Calculated properties

Compound; Space group; Case; measured; Functional; Result
V2SiO4; Fd-3m; interstitial H; -; r2SCAN+U; "binding energy of an extra hydrogen atom to the host lattice -2.16 eV; effective volume of one added hydrogen atom 4.2 Å^3; net cell magnetic moment change ΔM for one added H atom 1 Bohr magnetons"
In2AgRh3Mn2; #59; -; -; r2SCAN meta-GGA; magnetic moment per atom 1.14 μB/atom
lanthanum disilicate (La2Si2O7); #14; -; density = 4.85 g/cm³ (monoclinic); HSE06 hybrid DFT; "calculated smallest direct band-gap energy Eg,dir 6.47 eV; crystal density 5.14 g/cm³; formation energy ΔEcp relative to the most competing phases 11 meV/atom"
SnCoMgO4; #74; -; -; HSE06 hybrid DFT; calculated smallest direct band-gap energy Eg,dir 3.11 eV